DFT results

## MgAl2PbO6 in P-3m1
r2SCAN+D3(BJ) results
formation energy: -2.41 eV per atom

## Fe3Co4Si in I4/mmm
optB86b-vdW results
remark: doubtful: it includes the strain energy of another functional's geometry
formation energy: -0.18 eV per atom

## TiPt2SSe5 in P3m1
SCAN results
remark: doubtful: it includes the strain energy of another functional's geometry
formation energy: -0.76 eV per atom

## CrC2 in P6/mmm
OFR2 results
remark: not the ground state
formation energy: 0.89 eV per atom